DFT results

r2SCAN, quasi-harmonic to first order predicts that Al1 Fe1 N2 [P-4m2, #115] has an average Grüneisen parameter at 300 K (r2SCAN) of 0.55 and a r2SCAN thermal pressure coefficient at 300 K of 1.43 MPa/K. r2SCAN with the gap of VASP's LAK, with independent particles predicts that Gd2ZnAs2O [R-3m] (gap: own, wavelength: 248, period: 100, width: 30, height: 150) has a film RI at 248 nm of 2.32 and a thin-film extinction coefficient (k) at λ = 248 nm of 1.92.